When VWN2 (space group Pmm2, orthorhombic) (biaxially strained by +2.4% in the (001) plane, cell otherwise fixed) is calculated with GGA-PBEsol, the calculated band gap is 0.0 eV.
We ran GGA-PBEsol on Cs2Tl2I3Cl3 (space group R3m, rhombohedral) ((0001) in-plane biaxial strain of +1%) and found that its calculated band gap is 0.6 eV.
When a sheet of ZrSnS4 (+3% uniaxial strain in its plane, at right angles to a shortest lattice vector, other dimensions held) is calculated with HSE06@PBE, the calculated band gap is 1.1 eV.
When Ge4S3Se (space group R-3m) is calculated with HSE06 hybrid DFT (remark: doubtful: the step to a band edge, which was taken from another method's bands, may not hold here), the calculated band gap is 0.0 eV.
We ran HSE06@PBE on argutite (GeO2) (+1.6% axial strain in the [100] direction) and found that its calculated band gap is 2.9 eV. Experiment gives unstrained GeO2 (rutile, P42/mnm) a band gap of 4.68 eV.
When LiScO2 (space group P41212) is calculated with HSE06 hybrid DFT, the calculated band gap is 5.9 eV.
We ran GGA-PBE on ZrNbSi2 (space group Pmc21, orthorhombic) and found that its calculated band gap is 0.0 eV.
We ran PBE+D3(BJ) on AgBiO2 (space group R-3m) (+1% biaxial strain in the (0001) plane) and found that its calculated band gap is 0.9 eV.
When Cs2NaYCl6 (space group Fm-3m) is calculated with DFT-LDA, the calculated band gap is 4.9 eV.
We ran GW (G0W0@PBE) on hexagonal Y2O3 (space group P-3m1, trigonal) ((0001) in-plane biaxial strain of +1%) and found that its calculated band gap is 5.7 eV. Measurements on unstrained Y2O3 (cubic, Ia-3) find a band gap of 5.6 eV.
We ran GGA-PBE on SnCdO2 (space group P4mm, tetragonal) and found that its calculated band gap is 0.5 eV.
When YInAl2O6 (space group Cm) is calculated with r2SCAN meta-GGA, the calculated band gap is 3.7 eV.
We ran SCAN on Cu2NF (space group P-4m2, tetragonal) and found that its calculated band gap is 0.0 eV.
When Zr2TiPdSi4 (space group Pm) is calculated with optB86b-vdW, the calculated band gap is 0.0 eV.
When CuPS2 (space group Pnma, orthorhombic) is calculated with r2SCAN+rVV10, the calculated band gap is 0.4 eV.
When Cs2CoSiO4 (space group Cmc21, orthorhombic) (ferromagnetic order) is calculated with HSE06 hybrid DFT, the calculated band gap is 4.4 eV.
When Cd2ZnS3 (space group I-4m2, tetragonal) (+3% [100] uniaxial strain, lateral dimensions fixed) is calculated with GGA-PBEsol, the calculated band gap is 1.1 eV.
When GeSb2S4 (space group R3m, rhombohedral) is calculated with HSEsol, the calculated band gap is 0.3 eV.
We ran GGA-PBE on TiNbCo4 (space group F-43m, cubic) and found that its calculated band gap is 0.0 eV.
We ran AM05 on 2H-CuScO2 (space group P63/mmc, hexagonal) (at the lattice parameters of CuInO2) and found that its calculated band gap is 2.4 eV. When unstrained CuScO2 (phase not stated) is measured, the optical gap is 3.3 eV.
We ran PBE0 on gamma-Si3N4 (space group Fd-3m, cubic) and found that its calculated band gap is 5.5 eV. As measured, it has a band gap of 5.05 eV (γ, spinel, direct).
When SrPbNb2O6 (space group P4/mmm, tetragonal) (+2% axial strain in the [001] direction) is calculated with WC, the calculated band gap is 0.0 eV.
When an atomically thin sheet of VReS4 (+3% uniaxial strain along the shortest lattice vector) is calculated with HSE06 hybrid DFT, the calculated band gap is 1.4 eV.
We ran GGA-PBEsol on CdHgO2 (space group P4/mmm, tetragonal) ((001) in-plane biaxial strain of +3%) and found that its calculated band gap is 0.0 eV.